DFT results

According to r²SCAN, Ra2AlAmO5 (P21) has a magnetic moment on the americium atom of 5.27 μB.

According to r²SCAN, YbCmS3 (Cmcm, #63) has a magnetic moment on the ytterbium atom of -0.71 μB and a local magnetic moment on Cm of 6.70 μB.

According to r²SCAN, TaFe4Au (F-43m) has a magnetic moment on the tantalum atom of -0.79 μB, a magnetic moment on the iron atom of 2.62 μB and a magnetic moment on the gold atom of 0.04 μB.

At the r2SCAN+U level, La2NiMnO6 (P21/c) shows a magnetic moment on the nickel atom of 1.64 μB and a magnetic moment on the manganese atom of 2.73 μB. As measured, La2NiMnO6 (double perovskite) has an ordered moment of 1.9 μB (ceramic, for Ni, neutron diffraction) and an ordered moment of 3 μB (ceramic, for Mn, neutron diffraction).

At the r2SCAN+U level, Sr2NiTaO6 (Fm-3m) shows a magnetic moment on the nickel atom of 1.25 μB and a magnetic moment on the oxygen atom of -0.05 μB.

At the r2SCAN+U level, spinel Ni2CoO4 (Fd-3m, #227) shows a magnetic moment on the nickel atom of -1.33 μB, a magnetic moment on the cobalt atom of 2.71 μB and a magnetic moment on the oxygen atom of 0.19 μB.

At the r2SCAN+U level, CsRb2CrF6 (P-1) shows a magnetic moment on the chromium atom of 2.42 μB.

According to r2SCAN+U+rVV10, InCrBr2Cl (P4/mmm, #123) has a magnetic moment on the chromium atom of 3.52 μB.

According to r2SCAN+rVV10, KNp2Se6 (Immm, #71) has a magnetic moment on the neptunium atom of 3.43 μB.

At the r2SCAN+rVV10 level, ScI2 (P6_3mc, #186) shows a magnetic moment on the scandium atom of 0.31 μB.

At the r²SCAN level, Ni3CuN (Pm-3m) shows a magnetic moment on the nickel atom of 0.31 μB and a magnetic moment on the nitrogen atom of 0.09 μB.

At the r²SCAN level, Zr2FeCu (P4/mmm, #123) shows a magnetic moment on the zirconium atom of -0.43 μB, a magnetic moment on the iron atom of 1.92 μB and a magnetic moment on the copper atom of -0.08 μB.

According to r²SCAN, Y2FeRuSi2 (P-4m2, #115) has a magnetic moment on the yttrium atom of 0.06 μB.

According to r²SCAN, Ni2HfSi (P6_3/mmc, #194) has a magnetic moment on the nickel atom of 0.07 μB.

At the r²SCAN level, Mg2Co5NiB2 (P4/mbm) shows a magnetic moment on the nickel atom of 0.85 μB and a magnetic moment on the boron atom of -0.06 μB.

At the r²SCAN level, CoNiPd2 (P4/mmm, #123) shows a magnetic moment on the cobalt atom of 2.26 μB, a magnetic moment on the nickel atom of 0.92 μB and a magnetic moment on the palladium atom of 0.31 μB.

According to r²SCAN, Na4PaO5 (I4/m) has a magnetic moment on the protactinium atom of 0.09 μB.

According to r²SCAN, VMnB2 (Amm2, #38) has a magnetic moment on the vanadium atom of -0.24 μB and a magnetic moment on the manganese atom of 2.40 μB.

At the r²SCAN level, Bi2MgRhO6 (P21/c) shows a magnetic moment on the rhodium atom of 0.38 μB.

At the r²SCAN level, PbCuPuS3 (P2_1/m, #11) shows a magnetic moment on the plutonium atom of 4.73 μB.

At the r²SCAN level, LaY3 (P-6m2, #187) shows a magnetic moment on the lanthanum atom of 0.30 μB.

At the r²SCAN level, fcc Fe (Fm-3m, #225) shows a magnetic moment on the iron atom of 2.93 μB. Experimentally, Fe (Fm-3m) has an ordered moment of 0.7 μB (fcc, for Fe, metastable fcc phase).

At the r²SCAN level, Ag3MnS4 (I-42m, #121) shows a magnetic moment on the manganese atom of 2.50 μB and a magnetic moment on the sulfur atom of -0.10 μB.

According to r²SCAN, Co2Pd9Cu (P4/mmm, #123) has a magnetic moment on the cobalt atom of 2.34 μB.

At the r²SCAN level, Ca3Ce2NpN6 (C2/m, #12) shows a magnetic moment on the cerium atom of 0.09 μB and a magnetic moment on the neptunium atom of 2.58 μB.

At the r²SCAN level, Fe2Pt2Cu3 (C2/m, #12) shows a magnetic moment on the iron atom of 3.18 μB and a magnetic moment on the platinum atom of 0.30 μB.

At the r²SCAN level, CrAu3 (Pm-3m, #221) shows a magnetic moment on the chromium atom of 3.93 μB and a magnetic moment on the gold atom of 0.12 μB.

At the r²SCAN level, TaMnNi4 (F-43m, #216) shows a magnetic moment on the tantalum atom of -0.21 μB, a magnetic moment on the manganese atom of 3.74 μB and a magnetic moment on the nickel atom of 0.35 μB.

At the r²SCAN level, CsEuP4O12 (P21/c) shows a magnetic moment on the europium atom of 5.93 μB.

According to r2SCAN+rVV10, PuBr4 (C2/c, #15) has a magnetic moment on the plutonium atom of 4.01 μB.

At the r²SCAN level, VFeCoRu (Pmmm, #47) shows a magnetic moment on the vanadium atom of 0.42 μB, a magnetic moment on the iron atom of 3.17 μB, a magnetic moment on the cobalt atom of 1.81 μB and a magnetic moment on the ruthenium atom of 0.40 μB.

According to r²SCAN, LiPdF6 (R-3, #148) has a magnetic moment on the palladium atom of 0.34 μB and a magnetic moment on the fluorine atom of 0.10 μB.